Q: What does r2SCAN give for Eu2Ga3Si (space group P6/mmm, hexagonal)?
A: The density ρ is 6.52 g cm⁻³, the energy relative to the most stable decomposition products is -18 meV atom⁻¹, the E_coh is 3.58 eV atom⁻¹ and the electronic density of states at the Fermi level N(EF) is 0.62 per eV per atom.

Q: What does PBE give for Cs2SrAuBi (space group P4/nmm, tetragonal)?
A: The density ρ is 5.22 g cm⁻³, the energy relative to the most stable decomposition products is 42 meV atom⁻¹ and the E_coh is 2.26 eV atom⁻¹.

Q: What does r2SCAN+U give for K2CoPdF6 (space group P2_1/c, monoclinic)?
A: The density ρ is 4.14 g cm⁻³ and the energy relative to the most stable decomposition products is 6 meV atom⁻¹.

Q: What does r2SCAN give for CsAuF6 (space group R-3, rhombohedral)?
A: The density ρ is 5.19 g cm⁻³ and the E_coh is 2.89 eV atom⁻¹.

Q: What does PBE give for CaIn2As2 (space group P63/mmc)?
A: The density ρ is 5.04 g cm⁻³, the energy relative to the most stable decomposition products is -31 meV atom⁻¹, the E_coh is 3.10 eV atom⁻¹ and the electronic density of states at the Fermi level N(EF) is 0.008 per eV per atom.

Q: What does r2SCAN give for Li2Ba (space group Imma, orthorhombic)?
A: The density ρ is 2.26 g cm⁻³, the E_coh is 1.72 eV atom⁻¹ and the electronic density of states at the Fermi level N(EF) is 0.66 per eV per atom.

Q: What does r2SCAN give for Li3CuSiO4 (space group Fmm2)?
A: The density ρ is 3.46 g cm⁻³, the energy relative to the most stable decomposition products is 136 meV atom⁻¹ and the E_coh is 4.88 eV atom⁻¹.

Q: What does r2SCAN give for KB2H7 (space group P2_12_12_1, orthorhombic)?
A: The density ρ is 1.06 g cm⁻³ and the E_coh is 3.24 eV atom⁻¹.